DFT (r2SCAN) run on Y2CH2 (P-3m1) finished: ρλ along the worst axis = 161 ×10⁻¹⁶ Ω m²